vdW-DF-cx run on TiNbGaAl (space group #47) finished: calculated E_g = 0.00 eV
r2SCAN+rVV10+SOC run on Zr₂Ir₃In₂ (space group #166) finished: calculated E_g = 0.00 eV
HSE06+D3(BJ) run on NbGeSe (space group P4/nmm) finished: calculated E_g = 0.00 eV
HISS run on SnPtGe (space group #216) finished: calculated E_g = 0.00 eV